Simulation summary

With r²SCAN, we obtain for an In atom (bonded to 6 O; 3.66 Å from the defect) at interstitial H (charge -1; as a hydroxyl; nearest metals Zn at 2.3 Å, Zn at 2.3 Å, Zn at 2.6 Å, In at 2.6 Å and In at 2.6 Å) in amorphous ternary oxide containing indium and zinc in a mole ratio of 1 to 5 (remark: not checked against measurements; a learned potential made the glass; metals trap two of the electrons, and in HSE06 such forms are almost never as stable as charge +1; without the cell's charged background, about 0.2 eV higher per unit of positive charge; with the core hole its sign may differ) an initial-state contribution to the In 1s binding energy shift from the average over In atoms in the defect-free film of -0.06 eV and a defect-induced initial-state shift in the In 1s binding energy of the same atom of -0.29 eV.
With PBEsol, we obtain for the band of the Si-H stretch of SiH bonded to two Cl and Si (one mode per cell) at the reacting site after the step SiH2Cl2(g) → SiHCl2* + H* (at an adatom and the nearest rest atom (bare Si and bare Si)) on clean Si(111)-2×2 with adatoms (simulation cell of 1.5 nm²) (remark: not checked against measurements; the product may have lower forms; rough, from few k-points) an IR intensity per cell summed over both in-plane directions of 44 km/mol.
With r²SCAN, we obtain for an O atom (bonded to 3 In and 1 Zn; 2.64 Å from the defect) at interstitial H (charge -1; as H on metal; nearest metals Zn at 1.6 Å, In at 1.8 Å, Zn at 2.4 Å, Zn at 2.9 Å and Zn at 3.1 Å) in amorphous ternary oxide containing indium and zinc in a mole ratio of 1 to 2 (remark: not checked against measurements; a learned potential made the glass; usually not the lowest form at this charge; without the cell's charged background, about 0.2 eV higher per unit of positive charge; with the core hole its sign may differ) an initial-state contribution to the O 1s binding energy shift from the average over O atoms in the defect-free film of -0.02 eV and a defect-induced initial-state shift in the O 1s binding energy of the same atom of -0.26 eV.
With r²SCAN, we obtain for an O atom (bonded to 2 Ga and 2 Zn; 2.87 Å from the defect) at an O vacancy (charge +2; the missing O was bonded to 3 Ga; nearest metals Ga at 2.3 Å, Ga at 2.4 Å, Ga at 2.7 Å, Zn at 2.9 Å and Ga at 3.1 Å) in amorphous ternary oxide containing gallium and zinc in a mole ratio of 2 to 1 (remark: such values missed their lab check; a learned potential made the glass; includes a lasting rearrangement of the glass) a ¹⁷O quadrupole coupling constant (C_Q) of 2.74 MHz and an asymmetry parameter of the nuclear quadrupole interaction of 0.05.
Calculations on the reaction As (adatom) + P (top layer) → As (top layer) + P (adatom) (an adatom's exchange into the top layer) on InP(110) surface without adsorbates (surface supercell of 1.47 nm²) with transition-state theory on rev-vdW-DF2//r2SCAN+rVV10 (remark: not checked against measurements) yield a log10 of k in 1/s for the activated step at a temperature of 400 °C of 7.8, a log10 of k in 1/s for the activated step at a temperature of 550 °C of 8.7 and a log10 of k in 1/s for the activated step at a temperature of 700 °C of 9.3.
Calculations on the short-circuited Mo(110)/Pca2_1-Hf0.5Zr0.5O2(001)/Mo(110) heterostructure (8 cation planes thick, ordered alloy, bcc Mo strained to fit the film, abrupt single-domain model, polarization counted from cubic fluorite, with 1 O added for each outermost cation at its top interface) with LDA on r2SCAN+rVV10 geometries (remark: not checked against measurements; such voltages were far off in lab checks, mostly with the wrong sign) yield a built-in potential at zero displacement field (top minus bottom electron barrier) of 0.19 V.
With r2SCAN on r2SCAN+rVV10 geometries, we obtain for intact adsorbed CO on bare GaAs(110) (coverage 0.74 per nm²) a vacuum level with the adsorbate relative to that of the adsorbate-free surface of -0.15 eV.
With r2SCAN+rVV10 on r2SCAN geometries, we obtain for one impact of a neutral 35 eV Ar atom on reconstructed, unterminated β-Si3N4(0001) slab (θ_i = 0°, aim point 0.1 Å off the centre of the largest gap between the top atoms, impact parameters 0.24 Å to N (1.7 Å below the top) and 1.54 Å to Si (1.9 Å below the top), T = 0 K, at the instant of maximum force on the projectile) (remark: not checked against measurements; one trajectory, not a mean) a potential energy relative to the slab at rest and the projectile at infinity of 12.49 eV.
With r2SCAN on r2SCAN+rVV10 geometries, we obtain for an S atom (in F3S; bonded to 3 F, and to O of the surface) of reacted SF4 (split into F3S (on O) and F (on Al)) on Al2O3(0001) (α phase, clean surface) (0.73 nm⁻² coverage) (remark: other products may be lower) a ground-state q_Bader(S) of 2.59 e.
With ωB97M-V/SMD//B3LYP-D4 with 12 explicit outer waters, we obtain for [Cu(C2H6O2)(H2O)2]⁺ in aqueous solution (T-shaped, singlet, ligand bound by 1 alcohol OH, protonated at alcohol O and coordinated alcohol O; ligand, in any protonation state: ethylene glycol) a net intrinsic atomic orbital charge of the outer-sphere water molecules of 0.30 e.
With PBEsol ΔSCF on r2SCAN+rVV10 geometries, we obtain for a Hf atom (in C12H27HfO3; bonded to 3 O, and to 2 O of the surface) of reacted Hf(OtBu)4 (split into C12H27HfO3 (on O) and C4H9O (on Mo)) on O-covered Mo(110) (0.50 ML, threefold sites, 2×1) (0.55 nm⁻² coverage) (remark: its lab check passed, but had no case like this; its calibration, in a metal, may not carry over; other products may be lower; less sure for a transition metal in a compound) a Hf 4f7/2 core-level binding energy relative to E_F (calibrated against one experimental peak) of 15.62 eV.
With PBEsol ΔSCF on r2SCAN+rVV10 geometries, we obtain for a C atom (bonded to H and 2 C) of intact adsorbed HfCp2Me2 on clean Ru(0001) surface (0.99 nm⁻² coverage) (remark: its lab check passed, but had no case like this; partly dissociated, with a bond stretched by over 18%) a C 1s core-level binding energy relative to E_F (calibrated against one experimental peak) of 284.24 eV.
With PBEsol on r2SCAN geometries, we obtain for an Ir substitutional on N in tetragonal Ta4N5 [I4/m] (lowest-energy inequivalent site) (remark: not checked against measurements) a defect formation energy of dissolved Ir, chemical potentials set by bulk Ir and N2 of 4.29 eV.
Calculations on an O atom (bonded to 1 In, 2 Ga and 1 Zn; 2.39 Å from the defect) at an O vacancy holding two H (charge +2; as one H on metal and a hydroxyl; the missing O was bonded to 1 In, 1 Ga and 1 Zn; nearest metals Ga at 2.1 Å, Zn at 2.2 Å, In at 2.7 Å, Ga at 2.8 Å and Zn at 3.1 Å) in amorphous In-Ga-Zn oxide (In:Ga:Zn = 1:4:1) with HSE06 on r2SCAN geometries (remark: such values missed their lab check; a learned potential made the glass) yield a ¹⁷O quadrupole coupling constant (C_Q) of 1.56 MHz.
With HSE06 ΔSCF on r2SCAN+rVV10 geometries, we obtain for an O atom (in C2H5OSb; bonded to C and Sb) of the adsorbed product of the step O-H* + O-Sb(OEt)2* → (O)2Sb(OEt)* + EtOH (earlier: Sb(OEt)3 binds at O-H and loses OEt as EtOH) on amorphous SiO2 with 4.1 OH groups/nm² (0.69 nm⁻² coverage) (remark: its lab check passed, but had no case like this; one small patch, and a learned potential made the glass; the surface is metastable, as it has a lower form; the product may have lower forms; less sure, as electrons probably drifted into a level that the hole pulls down) an O 1s binding energy (referenced to the vacuum level of the adsorbate-free surface, calibrated to one measured line) of 537.01 eV and an O 1s chemical shift referenced to the substrate's own O 1s line of -1.16 eV.
With r2SCAN on HSE06 geometries, we obtain for a N substitutional on O next to an Y substitutional on Ge in alpha-quartz GeO2 (charge 0, spin 1, about C1 symmetry, nucleus: Y with 5 O at 2.04 to 2.84 Å and 1 N at 2.56 Å, part of the defect, 2.56 Å from the atom with the most spin) (remark: the isotropic part lacks core polarization) a ⁸⁹Y isotropic hyperfine coupling constant of 1.37 MHz and an anisotropic ⁸⁹Y hyperfine parameter b (A∥ = a + 2b) of -0.18 MHz.
With r2SCAN molecular dynamics, we obtain for the recoil ejection of O from the surface of surface obtained by adding 3.6 O atoms per nm² to bare Al(111) (PKA: outermost O with 3 O–Al bonds to the surface, direction: outward normal, cell: 0.83 nm², temperature: 0 K) (remark: not checked against measurements) a residual outward E_k of escaped O (est., E_recoil = 9.299 eV) of 0.04 eV and a residual outward E_k of escaped O (est., E_recoil = 11.44 eV) of 2.74 eV.
With HSE06-D3(BJ)//r2SCAN+rVV10, we obtain for the reaction Hf(OiPr)* + Cl* + iPrOH(g) → Hf(OiPr)2* + HCl(g) at a top Hf atom (originally bonded to 4 O and 3 Cl) on surface-chlorinated monoclinic HfO2(-111) (Cl coverage: 9.2 atoms/nm²) (cell area 1.31 nm²) (remark: not checked against measurements; a state may be metastable; includes the strain of a crowded layer; may include a rearrangement of the surface) a reaction energy of ligand uptake of -0.05 eV.
With rev-vdW-DF2 with HSE06 band edges, we obtain for a K substitutional on Cd in zinc-blende CdTe (chemical potentials referenced to the elemental phases) (remark: not checked against measurements) a defect formation energy at mid-gap of 0.26 eV and a favored charge state for the Fermi level at the gap center of -1 e.
With optB88-vdW on rev-vdW-DF2 geometries, we obtain for an ordered monolayer of the amine C8H19N (R-NH2 → RNH2*, R = octyl) on clean GaN(10-10) (3.04 molecules/nm², 1 per cell) (remark: this kind of calculation missed its lab check; such changes were mostly too negative; protons moved, so the layer isn't quite the equation's product) a change in work function after coating, taken as the vacuum-level step with band bending neglected of -0.75 eV.
Calculations on a Cl atom (bonded to Si) of intact adsorbed Si(nPr)Cl3 on hydroxylated anatase TiO2(001), with 4.7 terminal OH per nm² (coverage 0.78 per nm²) with HSE06 ΔSCF on r2SCAN+rVV10 geometries (remark: not checked against measurements; the real surface's full reconstruction is left out) yield a ΔBE(Cl 2p3/2) relative to Cl bonded to Si in gas-phase Si(nPr)Cl3 of -1.26 eV.
With r2SCAN-D4//ωB97X-D3(BJ), we obtain for the gas-phase dissociative ionization of TiCl4(py) forming the TiCl4⁺ ion and neutral pyridine plus 2 e⁻ (py: pyridine) (remark: not checked against measurements) a thermochemical threshold at 0 K of 11.76 eV.
With r2SCAN+rVV10, we obtain for the short-circuited W(110)/Pca2_1-Hf0.5Zr0.5O2(001)/W(110) heterostructure (8 cation planes thick, ordered alloy, bcc W strained to fit the film, abrupt single-domain model, polarization counted from cubic fluorite, with V in place of all the outermost cations and 1/2 O added for each outermost cation at its top interface, polarized toward the top interface, at the interface that the polarization points away from) (remark: not checked against measurements) an out-of-plane separation Δz between the film's outermost cations and the electrode's terminating plane of 2.81 Å, a buckling Δz of the first electrode plane of 0.23 Å, an area-normalized Bader charge of the adjacent half-electrode of 3.37 e/nm², an average Bader charge of the film's outermost O atoms of -1.25 e and a max. height of film O above the film's terminating cation layer of 1.50 Å.
Calculations on P on Si's site near Si on Ni's site in cubic NiSi2 [Fm-3m] with PBEsol + defect scattering theory (remark: not checked against measurements; the real crystal may never be dilute in its defects) yield a dρ_0/dc (c → 0) of 20.2 μΩ cm per at.%.
Calculations on Ga on C's site in C [Fd-3m] (charge +1, spin 1, about C3v symmetry, nucleus: C with 3 C at 1.49 to 1.51 Å and 1 Ga at 1.82 Å, with the most spin, mean of 3 alike) with PBEsol on HSE06 geometries (remark: probably depends on the cell's size) yield a ¹³C isotropic hyperfine parameter a_iso of 5.69 MHz, a b(¹³C) (where A∥ = a + 2b) of 10.1 MHz and a Voronoi atomic spin population ρ of 0.172 electrons.
With r2SCAN+rVV10, we obtain for a neutral Be atom on In's site in 2×2 In adatom structure of clean InN(0001) (surface supercell of 1.30 nm²) (remark: the polar slab has an unscreened field; the reference's carrier lies at the surface, so it depends on that one's depth) a mean length of the Be atom's bonds to the host (in the top atomic layer (a site that bears an adatom)) of 1.72 Å, a mean bond length of Be to its host neighbors at a threefold site in the outermost layer of 1.73 Å, a mean Be–host bond length with Be two atomic layers below the topmost layer of 1.87 Å and an average beryllium–host bond distance in the fifth atomic layer of 1.86 Å.
With rev-vdW-DF2//r2SCAN+rVV10, we obtain for the reaction N-Ta(NtBu)(NEt2)2* + H → N-Ta(NtBu)(NEt2)(NEtCHMe)* + H2 (hydrogen abstraction by a radical; following N-H* + Ta(NtBu)(NEt2)3 → N-Ta(NtBu)(NEt2)2* + HNEt2; the grafted Ta is bonded to one N of the surface) on TaN(0001) (θ phase), NH-terminated with every next-layer N site filled by NH (surface supercell of 0.89 nm²) (remark: not checked against measurements; its electronic state is in doubt; no saddle was found; the path ends above the lowest product, and the step's own rise may be far lower) an E_a,overall incl. desorption (largest energy increase from any state to a later one) of 0.04 eV.
Calculations on CF4 adsorbed on fluorinated bixbyite Y2O3(111), with 3.1 bridging F per nm² (coverage 0.52 per nm², intact) with ωB97M-V//r2SCAN+rVV10 (remark: not checked against measurements) yield an adsorption energy E_ads (negative = exothermic) of -0.44 eV.
Calculations on V_In near the Al2O3/In-terminated InP(001) interface (depth 6.5 Å into InP from interface 1 (top cation-terminated InP(001)/Al2O3 interface), bonded to 4 P) with HSE06 (remark: one site in one model; one charge is only metastable; the defect moves or rebonds away from this site; this method missed its lab check) yield a 0/-1 trap level above the InP valence band edge of 1.35 eV, an E_C − E_t (0/-1, InP) of -0.03 eV, a Fermi level above the amorphous Al2O3 VBM at which charge states 0 and -1 have equal formation energy of 3.13 eV and an E_CBM(a-Al2O3) − ε(0/-1) of 2.31 eV.
Calculations on the reaction O3* → O2* + O* on Rh(211) precovered with 1.7 hfac per nm² (1.78 nm² cell, hfac: hexafluoroacetylacetonate) with rev-vdW-DF2 (remark: this method missed its lab check on clean surfaces' barriers; it may split as it lands; the layer has a lower arrangement that the search missed; the search may have missed a lower arrangement of the layer) yield an activation energy from the adsorbed reactant of 0.01 eV.
With rev-vdW-DF2, we obtain for gaseous AlC5H15N2 in the saturated vapor over solid Al2(NMe2)4(Me)2 (molecular crystal, P21/c, Z = 4 per primitive cell, hypothetical packing taken from the Ga analogue, ordered model of a disordered structure) (remark: this method missed its lab check on differences between like compounds; melting and decomposition are ignored; this method overstates metal-organics' vapor pressures, on average over tenfold; this functional's sublimation energies depend on the pseudopotentials) a vapour-phase mole fraction at the temperature where the vapour pressure reaches 1 Torr of 7.7e-07.
Calculations on Ag migration by the vacancy mechanism in IrO2 [P42/mnm] (on Ir's site, paired with a vacancy of Ir) with PBEsol on r2SCAN geometries (remark: the same calculation in r2SCAN missed its lab check; a structure wasn't relaxed in its final electronic state) yield a diffusion activation energy at constant vacancy concentration of 4.50 eV.